[r2SCAN+rVV10] low-cristobalite SiO₂(101) carrying 4.9 single silanol (≡Si–OH) sites per nm², etch step (*NH)SiF2(CH3) + H2O(g) → *NH2 + SiF2(CH3)(OH)(g) (H2O breaking the last Si-N back bond), periodic slab with a lateral area of 1.63 nm²: length of the newly formed N–H bond in the product = 1.01 Å